1. MgZrIrIn (F-43m), +3% biaxial strain in the (001) plane, other dimensions held: r²SCAN theoretical bandgap 0.7 eV
2. Ag3AsSe4 (#215): BLYP polycrystalline longitudinal elastic wave velocity vl 3.104 km s⁻¹, aggregate shear-wave velocity VS 1.266 km s⁻¹, θD from the mean sound velocity 137.8 K
3. AuPd3 (I4/mmm): r²SCAN volume per atom 16 Å^3/atom
4. VCrBa2SO5 (#107): WC (remark: not the ground state) net spin moment 0.3 Bohr magnetons per atom
5. ZnFe6Si (#123), same cell size and shape as Fe6SnSi: PBEsol net spin moment 1.5 Bohr magnetons per atom
6. La2GaSbTe6 (Cm): HSE06+D3(BJ) (remark: doubtful: this method may have relaxed the cell to another structure than the given one) theoretical Eg^dir 1.125 eV
7. Ta2BaO6 (#162): MN12-L reciprocal of the direction-averaged inverse hole effective mass 1.120 m_e
8. Li2CsSb (#225): SevenNet-l3i5 (machine-learned potential) lowest Γ-point phonon frequency excluding acoustic modes (imaginary reported as negative) 67.29 cm⁻¹
9. AlMoNb2 (#40): r²SCAN volume per atom 17 Å^3/atom
10. Ca2RhCuGa (Imm2): LDA average DOS within approximately ±0.2 eV of the Fermi level 0.513 states/eV per atom
11. GaYO2S (#99): DD-r2SCANH theoretical bandgap 4.2 eV
12. V2TiS4Se2 (#164): rVV10 lowest Γ-point phonon frequency excluding acoustic modes (imaginary reported as negative) 25.63 cm⁻¹